With r2SCAN+SOC, we obtain for the point defect Ge_Bi in Sc₂SbBi [Pbcm, #57] (on 1 of 8 sublattice sites) an average DOS within approximately ±0.4 eV of the Fermi level of 0.223 states/eV per atom. With r2SCAN+SOC, we obtain for the point defect Sr_Y (18-fold site) in Y₂Pd₅Cu₅ [Pmmm, #47] (on 1 of 4 sublattice sites) an average DOS within approximately ±0.4 eV of the Fermi level of 0.303 states/eV per atom. With r2SCAN+SOC, we obtain for the neutral point defect Ca_La (site 1 of 2) in CaLa₅S₈ [I4̄, #82] (28-atom supercell) an average DOS within approximately ±0.4 eV of the Fermi level of 0.482 states/eV per atom. With HSE03, we obtain for Al substituting for Co in L10 CoPt [P4/mmm] (1 in 16) (remark: doubtful: the cell isn't fully relaxed) an average DOS within approximately ±0.4 eV of the Fermi level of 0.307 states/eV per atom, a degree of spin polarisation around EF of -33.78 %, a net spin magnetisation per cell of 39.01 μB and a maximum atom-resolved spin moment of 2.494 μB. Calculations on Hf3Zr3CN5 [Pmm2] with HSE yield an average DOS within approximately ±0.4 eV of the Fermi level of 0.224 states/eV per atom. Calculations on the point defect Ge_Al (site 2 of 6) in Re₄Al₁₁ [P1̄, #2] (9.09% Ge-doped) with LDA yield an average DOS within approximately ±0.4 eV of the Fermi level of 0.134 states/eV per atom. Calculations on the neutral point defect V_Zn (site 3 of 3) in ZrPt₆Zn₅ [C2/m, #12] (36-atom supercell) with GGA-PBEsol (remark: doubtful) yield an average DOS within approximately ±0.4 eV of the Fermi level of 0.270 states/eV per atom. With r²SCAN, we obtain for a neutral Sc vacancy in ScHf4N4 [I4/m] (36-atom cell) an average DOS within approximately ±0.4 eV of the Fermi level of 0.301 states/eV per atom. Calculations on Sn₃Ge₃Si₈ [P1, #1] with r²SCAN yield an average DOS within approximately ±0.4 eV of the Fermi level of 0.043 states/eV per atom. Calculations on the point defect Al_In in InTe [Fm3̄m, #225] (on 1 of 16 sublattice sites) with MS-PBEl yield an average DOS within approximately ±0.4 eV of the Fermi level of 0.431 states/eV per atom. With r2SCAN-L, we obtain for HfZr₃P₄ [P3m1, #156] an average DOS within approximately ±0.4 eV of the Fermi level of 0.315 states/eV per atom. With HSE, we obtain for the neutral point defect Hf_In in MgHf₄InN₂ [P6̄m2, #187] (32-atom supercell) an average DOS within approximately ±0.4 eV of the Fermi level of 0.394 states/eV per atom.